α-cristobalite SiO₂(101) with a single-silanol density of 4.9 nm⁻², band of the bend of OH bonded to Hf (one mode per cell) at the reacting site after the step O-HfCl(OH)2* + H2O → O-Hf(OH)3* + HCl (earlier: HfCl4 binds at O-H and loses Cl as HCl, then H2O replaces the grafted group's Cl with OH, releasing HCl (twice)), 1.6 nm² supercell
functional: PBEsol
remark: not checked against measurements; the product may have lower forms; less sure, as it couples to atoms that were held; rough, from few k-points
infrared intensity (per cell, summed over both in-plane directions): 140 km/mol

hydroxyl-terminated hexagonal La₂O₃(0001) with a surface OH density of 10.0 nm⁻², band of the antisymmetric La-O stretch of O bonded to Hf and three La (one mode per cell) at the reacting site after the step O-HfCl3* + H2O → O-HfCl2(OH)* + HCl (earlier: HfCl4 binds at O-H and loses Cl as HCl), 1.2 nm² supercell
functional: rev-vdW-DF2
remark: not checked against measurements; one of several forms of this termination; the product may have lower forms; less sure, as it couples to atoms that were held
infrared intensity (per cell, field normal to the surface): 0.0 km/mol

AlN(10-10) slab with a single H adsorbed on every top-layer N and a single NH₂ on every top-layer Al, band of the bend of NH bonded to Al and Hf (mixed with the Hf-N stretch of NH bonded to Al and Hf; the higher in wavenumber of 2 such; one mode per cell) at the reacting site after the step N-H* + HfCl4 → N-HfCl3* + HCl, 0.9 nm² supercell
functional: rev-vdW-DF2
remark: not checked against measurements; the product may have lower forms
infrared intensity (per cell, field normal to the surface): 60 km/mol

amorphous InGaZnO₄ with a surface OH density of 6.9 nm⁻², band of the antisymmetric deformation of CH3 bonded to Al (2 modes per cell) at the reacting site after the step O-H* + O-AlMe2* → (O)2AlMe* + CH4 (earlier: AlMe3 monomer binds at O-H and loses Me as CH4), 1.2 nm² supercell
functional: PBEsol
remark: not checked against measurements; one small patch, and a learned potential made the glass; another conformer than in r2SCAN+rVV10; the product may have lower forms
infrared intensity (per cell, field normal to the surface): 1.2 km/mol